{"formula": "a-InGaZnO4 (cooling rate 270 K/ps)", "case": "O atom (bonded to 1 In and 2 Ga; 3.05 Å from the defect) at an O vacancy holding one H (charge -1; as H on metal; the missing O was bonded to 1 In and 2 Ga; nearest metals Ga at 1.7 Å, Ga at 1.8 Å, In at 2.5 Å, Ga at 3.4 Å and Zn at 3.4 Å)", "xc": "HSE06 on r2SCAN geometries", "remark": "such values missed their lab check; a learned potential made the glass; metals trap two of the electrons, and in HSE06 such forms are almost never as stable as charge +1; includes a lasting rearrangement of the glass", "¹⁷O quadrupolar coupling constant C_Q [MHz]": 5.29}